orthorhombic Cu2HgS2Se2Si (space group Fmm2) | HSE06 | ΔHf: -0.47 eV/atom
monoclinic BaN2 (space group C2/c), cell parameters taken from RaN2 | HSE06 (remark: without LO-TO splitting) | highest-frequency Γ mode without LO–TO splitting: 1663 cm⁻¹